DFT results

## tetragonal SrPbS2 (I4_1/amd, no. 141), (100) facet
r²SCAN+rVV10 results
ionization potential: 4.45 eV

## 6H-SiC (P63mc), B on C's site
the study of a defect (r²SCAN+rVV10, against HSE06's band edges) results
defect's formation energy in mid-gap, under the growth that favours it: 1.52 eV

## CaLaMgGaO5 (P212121)
HSE06 results
volume: 13.1 Å³/atom

## LiZn4AuSi4F30 (P-1)
HSE06 results
computed band gap: 2.62 eV

## tetragonal Mn6Ga2Al5Sn (P4/nmm, no. 129)
r2SCAN results
magnetic moment: 0.00 μB/atom

## tetragonal Ba2Bi (I4/mmm, no. 139), (001) facet
PBEsol results
work function: 1.84 eV

## Fr2O (Pnma)
r²SCAN+rVV10 results
density: 7.67 g/cm³
energy above competing phases: 53 meV/atom

## InAlP2 (P41212)
r²SCAN+rVV10 results
density: 3.54 g/cm³
energy above competing phases: 81 meV/atom
cohesive energy: 3.83 eV/atom

## Zr7C6 (R-3)
r2SCAN results
density: 6.41 g/cm³
energy above competing phases: -10 meV/atom
cohesive energy: 7.57 eV/atom
states at Fermi level: 0.17 per eV per atom

## CoFe7Mo12O48 (P1)
r²SCAN+U results
remark: the magnetic order is undecided
magnetic moment: 0.07 μB/atom

## Mo3Ir (Pm-3n), (321) surface
PBEsol results
surface energy: 3.19 J/m2

## TaGa2Si (Cmmm)
PBEsol results
density: 9.45 g/cm³
energy above competing phases: 300 meV/atom
states at Fermi level: 0.45 per eV per atom

## CuVO2 (C2/m)
r²SCAN+U results
largest atomic moment: 1.53 μB
magnetisation: 0.00 T
lead of parallel spins over the best other order: -26 meV per magnetic atom

## Ga6SnO10F2 (Cm), (010) surface
band alignment in G0W0 (on r²SCAN's bands) results
ionisation energy by G0W0: 9.07 eV
electron affinity by G0W0 at the most stable face: 4.46 eV

## monoclinic Lu2Te3 (C2/m, no. 12)
r²SCAN+rVV10 results
formation energy: -1.49 eV/atom

## CaCu2S2 (P-3m1), (01-12) surface
r²SCAN+rVV10 results
surface energy: 0.66 J/m2

## monoclinic AlWO5 (C2/c, no. 15)
r²SCAN+U results
shear modulus: 37 GPa
Young's modulus: 88 GPa

## tetragonal KNi8Be4P3 (P4/mmm, no. 123)
r2SCAN results
remark: the magnetic order is undecided
largest atomic moment: 0.27 μB
magnetisation: 0.03 T
size of the spin polarisation at Fermi level: 0.00 %
lead of parallel spins over the best other order: 1 meV per magnetic atom

## PaPt8 (I4/mmm)
r2SCAN results
density: 20.08 g/cm³
energy above competing phases: -16 meV/atom
cohesive energy: 6.31 eV/atom
states at Fermi level: 0.77 per eV per atom

## orthorhombic YInN2 (Pna2_1, no. 33)
HSE06 results
magnetic moment: 0.00 μB/atom

## rhombohedral MgAl2GeO6 (R3, no. 146)
r2SCAN results
computed band gap: 5.03 eV

## Y4GaO6(AsO4) (Cc)
r2SCAN results
computed band gap: 4.29 eV

## monoclinic ScMoO5 (C2/c, no. 15)
r²SCAN+U results
remark: the magnetic order is undecided
magnetic moment: 0.14 μB/atom

## orthorhombic Be2Al3As3Te2 (Imm2, no. 44)
PBEsol results
density: 4.27 g/cm³
energy above competing phases: 35 meV/atom